HfNi4Ga(111) surface in F-43m, cubic, slab: large / learned potential, on a structure that it relaxed and DFT didn't / ΔE_H* (MLFF energy and relaxation, not DFT-relaxed): -0.80 eV / ΔE_N* (MLFF energy and relaxation, not DFT-relaxed): -0.43 eV / ΔΔE_ads(H − N) with both relaxation and energies from a machine-learning interatomic potential and no DFT relaxation: -0.37 eV
MgTa5N6(10-10) surface in P63/mmc, hexagonal, slab: large / learned potential, on a structure that it relaxed and DFT didn't / ΔE_H* (MLFF energy and relaxation, not DFT-relaxed): -1.21 eV / ΔE_S* (MLFF energy and relaxation, not DFT-relaxed): -4.13 eV / ΔΔE_ads(H − S) with both relaxation and energies from a machine-learning interatomic potential and no DFT relaxation: 2.92 eV
Hf2NiGe2PS in P4/nmm, (001) surface / learned potential, on a structure that it relaxed and DFT didn't / ΔE_H* (MLFF energy and relaxation, not DFT-relaxed): 1.01 eV / CO adsorption energy from a machine learning potential (structure relaxed with that potential, not DFT): -0.52 eV / E_ads(H) − E_ads(CO) (ML potential energies and geometry, not DFT-relaxed): 1.53 eV
Ni5Cd2GeB2(110) surface in P4/mbm, tetragonal, slab: large / learned potential, on a structure that it relaxed and DFT didn't / ΔE_H* (MLFF energy and relaxation, not DFT-relaxed): -0.16 eV / CO adsorption energy from a machine learning potential (structure relaxed with that potential, not DFT): -0.94 eV / E_ads(H) − E_ads(CO) (ML potential energies and geometry, not DFT-relaxed): 0.78 eV
KBa3Cu8S8(001) surface in Pm, monoclinic / learned potential, on a structure that it relaxed and DFT didn't / ΔE_H* (MLFF energy and relaxation, not DFT-relaxed): 0.05 eV
LiNiSn(10-12) surface in P63/mmc, hexagonal / learned potential, on a structure that it relaxed and DFT didn't / ΔE_H* (MLFF energy and relaxation, not DFT-relaxed): -0.36 eV
CoBi3(010) surface in P21/c, monoclinic, slab: large / learned potential, on a structure that it relaxed and DFT didn't / ΔE_H* (MLFF energy and relaxation, not DFT-relaxed): 0.52 eV / ΔE_S* (MLFF energy and relaxation, not DFT-relaxed): 0.03 eV / ΔΔE_ads(H − S) with both relaxation and energies from a machine-learning interatomic potential and no DFT relaxation: 0.49 eV
IrPd8Au3Sn12(031) surface in P2/m, monoclinic / learned potential, on a structure that it relaxed and DFT didn't / ΔE_H* (MLFF energy and relaxation, not DFT-relaxed): -0.19 eV / ΔE_S* (MLFF energy and relaxation, not DFT-relaxed): -0.57 eV / ΔΔE_ads(H − S) with both relaxation and energies from a machine-learning interatomic potential and no DFT relaxation: 0.39 eV